## As2 Ga2 O7 Sr1 in Pnma, #62
an estimate of the branch point (r2SCAN) results
height of the branch point above the valence-band top: 1.62 eV

## Ga4 Hg1 Sb4 Te1 in R3m, #160
an estimate of the branch point (r2SCAN+rVV10) results
height of the branch point above the valence-band top: -0.10 eV